Calculated properties

Task: estimate the r²SCAN for the defects, against the other code's G0W0 band edges result for beta-NaFeO2-type ZnGeN2.
Answer: p-type doping limit above G0W0's valence-band top 1.66 eV and n-type doping limit below G0W0's conduction-band bottom -0.23 eV

Task: estimate the r²SCAN for the defects, against the other code's G0W0 band edges result for BaAg2O2 [I41/amd].
Answer: p-type doping limit above G0W0's valence-band top 0.34 eV and n-type doping limit below G0W0's conduction-band bottom 1.53 eV

Q: What does r²SCAN for the defects, against the other code's G0W0 band edges give for α-Sr3(PO4)2?
A: The p-type doping limit above G0W0's valence-band top is 2.02 eV and the n-type doping limit below G0W0's conduction-band bottom is 2.48 eV.

Q: What does r²SCAN for the defects, against the other code's G0W0 band edges give for AuInO2 [R-3m]?
A: The p-type doping limit above G0W0's valence-band top is -0.42 eV and the n-type doping limit below G0W0's conduction-band bottom is -0.27 eV.

Task: estimate the r²SCAN+rVV10 for the defects, against the other code's G0W0 band edges result for KNH2 [P21/m].
Answer: p-type doping limit above G0W0's valence-band top 2.82 eV and n-type doping limit below G0W0's conduction-band bottom 0.28 eV

Task: estimate the r²SCAN for the defects, against the other code's G0W0 band edges result for SrAg2GeSe4 [I222].
Answer: p-type doping limit above G0W0's valence-band top -0.81 eV and n-type doping limit below G0W0's conduction-band bottom 0.57 eV

Q: What does r²SCAN for the defects, against the other code's G0W0 band edges give for CaGeO3 perovskite [Pnma]?
A: The p-type doping limit above G0W0's valence-band top is 1.70 eV and the n-type doping limit below G0W0's conduction-band bottom is -0.11 eV.

Q: What does r²SCAN for the defects, against the other code's G0W0 band edges give for Mg2CdZnS4 [I-42m]?
A: The p-type doping limit above G0W0's valence-band top is 0.97 eV and the n-type doping limit below G0W0's conduction-band bottom is -0.26 eV.

Task: estimate the r²SCAN for the defects, against the other code's G0W0 band edges result for Ruddlesden–Popper Ba3Sn2O7.
Answer: p-type doping limit above G0W0's valence-band top 1.32 eV and n-type doping limit below G0W0's conduction-band bottom -0.59 eV

Task: estimate the r²SCAN for the defects, against the other code's G0W0 band edges result for LN-type ZnSnO3.
Answer: p-type doping limit above G0W0's valence-band top 2.23 eV and n-type doping limit below G0W0's conduction-band bottom -0.80 eV

Task: estimate the r²SCAN+rVV10 for the defects, against the other code's G0W0 band edges result for SiSe [Cmc2_1].
Answer: p-type doping limit above G0W0's valence-band top -0.80 eV and n-type doping limit below G0W0's conduction-band bottom -0.48 eV

Q: What does r²SCAN for the defects, against the other code's G0W0 band edges give for wolframite-type InNbO4?
A: The p-type doping limit above G0W0's valence-band top is 2.14 eV and the n-type doping limit below G0W0's conduction-band bottom is 0.30 eV.

Q: What does r²SCAN+rVV10 for the defects, against the other code's G0W0 band edges give for Ag2CO3 [P2_1/m]?
A: The p-type doping limit above G0W0's valence-band top is -0.87 eV and the n-type doping limit below G0W0's conduction-band bottom is 0.53 eV.

Task: estimate the r²SCAN for the defects, against the other code's G0W0 band edges result for InB3O6 [C2].
Answer: p-type doping limit above G0W0's valence-band top 1.85 eV and n-type doping limit below G0W0's conduction-band bottom -0.03 eV

Q: What does r²SCAN for the defects, against the other code's G0W0 band edges give for Ba2CaWO6 [I4/m]?
A: The p-type doping limit above G0W0's valence-band top is 1.56 eV and the n-type doping limit below G0W0's conduction-band bottom is -0.25 eV.

Task: estimate the r²SCAN for the defects, against the other code's G0W0 band edges result for CsNaTiO3 [Cmcm].
Answer: p-type doping limit above G0W0's valence-band top 1.41 eV and n-type doping limit below G0W0's conduction-band bottom 0.55 eV

Q: What does r²SCAN for the defects, against the other code's G0W0 band edges give for Bi2SiO5 [Cmc2_1]?
A: The p-type doping limit above G0W0's valence-band top is 1.71 eV and the n-type doping limit below G0W0's conduction-band bottom is 0.69 eV.